First-principles data

Mn5NiSi6 (P3, trigonal) / DFT (r2SCAN) / theoretical band gap: 0.00 eV
Ru2WGa (Fm-3m, cubic) / DFT (PBEsol) / theoretical band gap: 0.00 eV